First-principles data

According to MACE-MPA-0 (machine-learned potential), Mo2AlC in R3m, rhombohedral has a lowest q = 0 optical phonon frequency ν_opt (minus sign if imaginary) of 124.2 cm⁻¹. At the EAM (force field) level, Ta2NiAl3 in P63/mmc (remark: doubtful: it relaxed to a cell whose proportions differ from the given one's by over 8%) shows a lowest q = 0 optical phonon frequency ν_opt (minus sign if imaginary) of -63.59 cm⁻¹. According to PET-OMat-S (machine-learned potential), Ca3STe2 in P63/mmc, hexagonal has a lowest q = 0 optical phonon frequency ν_opt (minus sign if imaginary) of 25.54 cm⁻¹. According to DFT (PBEsol), Y3RhPd2In2Sn in Amm2, orthorhombic has a lowest q = 0 optical phonon frequency ν_opt (minus sign if imaginary) of 81.60 cm⁻¹. At the PET-OMat-S (machine-learned potential) level, Ir2PtGe4 in C2/m, monoclinic shows a lowest q = 0 optical phonon frequency ν_opt (minus sign if imaginary) of 80.82 cm⁻¹. According to MACE-MPA-0 (machine-learned potential), PtNi6Zn2 in C2/m, monoclinic has a lowest q = 0 optical phonon frequency ν_opt (minus sign if imaginary) of 86.33 cm⁻¹. At the MEAM (force field) level, Ag3Cu2 in I4/mmm, tetragonal shows a lowest q = 0 optical phonon frequency ν_opt (minus sign if imaginary) of 75.64 cm⁻¹. At the MACE-MPA-0+D3(BJ) (machine-learned potential) level, SbSeO in C2, monoclinic (remark: doubtful: it relaxed to a cell whose proportions differ from the given one's by over 8%) shows a lowest q = 0 optical phonon frequency ν_opt (minus sign if imaginary) of 37.13 cm⁻¹. According to MACE-MPA-0 (machine-learned potential), CsInBr3 in R-3, rhombohedral has a lowest q = 0 optical phonon frequency ν_opt (minus sign if imaginary) of 15.48 cm⁻¹. According to DFT (PBEsol), CaCu2Al2 in P4/nmm, tetragonal has a lowest q = 0 optical phonon frequency ν_opt (minus sign if imaginary) of 41.37 cm⁻¹. According to DFT (PBEsol), NbRuRhAl in P4mm has a lowest q = 0 optical phonon frequency ν_opt (minus sign if imaginary) of 134.4 cm⁻¹. According to MACE-MPA-0 (machine-learned potential), Co2PtNiCu4 in P3m1, trigonal has a lowest q = 0 optical phonon frequency ν_opt (minus sign if imaginary) of 35.59 cm⁻¹. According to PET-OMat-S (machine-learned potential), SrMgAu2Ga2 in P-3m1 has a lowest q = 0 optical phonon frequency ν_opt (minus sign if imaginary) of 50.74 cm⁻¹. At the MACE-MPA-0 (machine-learned potential) level, BaAg2Al in R-3m shows a lowest q = 0 optical phonon frequency ν_opt (minus sign if imaginary) of 54.47 cm⁻¹. At the SevenNet-l3i5 (machine-learned potential) level, Ru2CoNiAl4 in I4/mmm, tetragonal shows a lowest q = 0 optical phonon frequency ν_opt (minus sign if imaginary) of 120.3 cm⁻¹. At the DFT (PBEsol) level, Y3PdIn2Al3 in P-62m, hexagonal shows a lowest q = 0 optical phonon frequency ν_opt (minus sign if imaginary) of 99.85 cm⁻¹.